{"compound": "RhIr₂Te₃S₆", "space_group": "#12", "method": "PET-OMAD-S (machine-learned potential)", "remark": "doubtful: the cell and its end members may not have kept one structure", "mixing enthalpy with respect to R3̄m RhTeS₂ and R3̄m IrTeS₂ [meV per atom]": -2.327}